First-principles data

Sr2SbCl in P3m1 by DFT (PBEsol) => lowest optical phonon frequency at Γ (imaginary shown as negative) 76.29 cm-1